r2SCAN meta-GGA predicts that Si (001) with a TiSi overlayer, with Hf segregated at the interface has an interface energy of 1.22 J/m².

r2SCAN meta-GGA gives diamond (111) with a V₂AlC overlayer an interface energy of 2.10 J/m².